## CrGe₂Te₆W, free-standing 2D crystal, +2.4% biaxial strain in its plane
PW91 results
density of states within about 0.2 eV of the Fermi level: 0.806 states/eV per atom
spin polarisation near the Fermi level: -8.49 %
largest spin moment on one atom: 2.972 μB

## Ru2Ni (Fm-3m), on the lattice of Fe2Ni
LDA results
density of states within about 0.2 eV of the Fermi level: 1.451 states/eV per atom
mean Fermi velocity: 3.865 10⁵ m/s
largest spin moment on one atom: 0.000 μB

## cubic Nd₃Tl (Pm3̄m)
PBE results
density of states within about 0.2 eV of the Fermi level: 3.458 states/eV per atom
mean Fermi velocity: 0.982 10⁵ m/s
spin polarisation near the Fermi level: 72.60 %
largest spin moment on one atom: 3.313 μB

## orthorhombic AgAu₂In (Pmm2)
revTPSS results
density of states within about 0.2 eV of the Fermi level: 0.264 states/eV per atom
mean Fermi velocity: 11.36 10⁵ m/s